{"formula": "gas-phase reaction AlCl2F → AlCl2 + F", "xc": "rev-vdW-DF2//PBE0-D3(BJ)", "remark": "not checked against measurements", "reaction enthalpy at 298 K [kJ/mol]": 639.8}
{"formula": "formation of GeH3 and HCl from GeH4 and a free Cl atom via gas-phase abstraction", "xc": "PBE0-D3(BJ)//ωB97X-D3(BJ)", "reaction enthalpy at 298 K [kJ/mol]": -78.2}
{"formula": "gas-phase reaction GeI4 + H2S → GeI3(SH) + HI", "xc": "PBE0-D3(BJ)", "remark": "not checked against measurements", "reaction enthalpy at 298 K [kJ/mol]": 31.6, "reaction entropy at 298 K and 1 bar [J/(mol K)]": 20}
{"formula": "gas-phase reaction PH2(nPr) → PH + C3H8", "xc": "ωB97M(2)//PBE0-D3(BJ)", "remark": "not checked against measurements", "reaction enthalpy at 298 K [kJ/mol]": 195.1}
{"formula": "the gas-phase reaction Al(dmap)I2 → Al(CH3N(CH2)CH3)I2 + CH3CHO", "case": "dmap: 1-dimethylamino-2-propoxide", "xc": "ωB97M(2)//PBE0-D3(BJ)", "remark": "not checked against measurements", "reaction enthalpy at 298 K [kJ/mol]": 269.3}
{"formula": "gas-phase reaction CH2F2 → CH2F + F", "xc": "ωB97M-V//PBE0-D3(BJ)", "remark": "not checked against measurements", "reaction enthalpy at 298 K [kJ/mol]": 497.1}
{"formula": "gas-phase silylation Cu(hfac)(vtms) + SiH4 → Cu(SiH3)(vtms) + Hhfac", "case": "Hhfac: hexafluoroacetylacetone (enol), hfac: hexafluoroacetylacetonate, vtms: vinyltrimethylsilane, SiC5H12", "xc": "PBE0-D3(BJ)//ωB97X-D3(BJ)", "remark": "not checked against measurements", "reaction enthalpy at 298 K [kJ/mol]": 134.5}
{"formula": "gas-phase formation of Ga(CH3)2Cl and Al(CH3)3 from Ga(CH3)3 and Al(CH3)2Cl via ligand exchange", "xc": "PBE0-D3(BJ)//ωB97X-D3(BJ)", "remark": "not checked against measurements", "reaction enthalpy at 298 K [kJ/mol]": 20.9}
{"formula": "the gas-phase reaction TiCl3(OEt) → TiHCl3 + MeCHO", "xc": "ωB97M-V//PBE0-D3(BJ)", "remark": "not checked against measurements", "reaction enthalpy at 298 K [kJ/mol]": 244.3, "Gibbs energy of reaction at 298 K and 1 bar [kJ/mol]": 196, "Gibbs energy of reaction at 500 K and 1 bar [kJ/mol]": 160, "Gibbs energy of reaction at 700 K and 1 bar [kJ/mol]": 124}
{"formula": "gas-phase reaction ZrCp(OiPr)3 → ZrCp(OH)(OiPr)2 + propene", "xc": "r²SCAN-D4//PBE0-D3(BJ)", "remark": "not checked against measurements", "reaction enthalpy at 298 K [kJ/mol]": 74.6}
{"formula": "gas-phase reaction BH2(CF3) → BH + CHF3", "xc": "ωB97M(2)//PBE0-D3(BJ)", "remark": "not checked against measurements", "reaction enthalpy at 298 K [kJ/mol]": 338.2}
{"formula": "formation of MoF4 and HF from MoF5 and a free H atom via gas-phase abstraction", "xc": "CCSD(T)//ωB97X-D3(BJ)", "remark": "the same calculation in ωB97M-V missed its lab check on transition metals' reaction enthalpies", "reaction enthalpy at 298 K [kJ/mol]": -180.0}